Computed values

We ran PBEsol on the (100) surface of ε-Au3In (7.1 Å film) and found that its surface energy is 0.84 J m⁻².

When the (110) surface of FeMnPdSi in F-43m (8.2 Å film) is calculated with RPBE, the density of states N(E) averaged over approximately E_F ± 0.2 eV is 0.642 states/eV per atom, the spin polarization P close to the Fermi level is 14.90 % and the largest local spin magnetic moment μ_spin is 3.926 μB.

We ran PBE+D3(BJ) on the (11-20) surface of AuSbTe2 in R3m (6.2 Å film) and found that its vacuum work function is 4.75 eV.

We ran RPBE on ordered In0.5Ga0.5Te0.25Se0.75 in Fmm2 (remark: doubtful: it includes the strain energy of another functional's geometry) and found that its ΔE_mix vs. I4/mcm InGaSe2 and I4/mcm InGaTe2 is 7.067 meV per atom.

When the (101) surface of KFe2As2 in I4/mmm (3.6 Å film) is calculated with PBE, the net magnetic moment μ is 0.87 μ_B/atom.

We ran PBE0 on MgZnBr4 in P-1 and found that its calculated band gap E_g is 5.37 eV.

We ran PBEsol on the (100) surface of NiCu2 in Immm (5.0 Å film) and found that its calculated band gap E_g is 0.00 eV.

We ran r2SCAN on the point defect N_O (next to 2 Ge and 1 Sn) in GeO8SiSnZr in Pm (12.5% N) and found that its lattice parameter a is 4.561 Å, its cell length b is 3.038 Å, its lattice parameter c is 9.280 Å, its average distance from the dopant site to its 3 nearest neighbors is 2.001 Å and its volumetric strain based on volume per atom is 1.984 %.

When the (0001) surface of alpha-quartz SiO2 in P3121 (7.3 Å film) is calculated with HSE06@PBE, the CBM depth below vacuum is 4.42 eV. In the lab, SiO2 (phase not stated) shows an electron affinity of 0.9 eV.

We ran LDA on the (11-20) surface of ordered PbS0.5Se0.5 in R-3m (10.8 Å film) and found that its vacuum work function is 4.50 eV.

We ran EAM (force field) on the (11-20) surface of CoFe in R-3m (5.1 Å film) and found that its surface energy is 2.02 J m⁻².

We ran SevenNet-0 (machine-learned potential) on CoMnNiPd in Pmm2 and found that its atomic volume is 12.6 A^3/atom.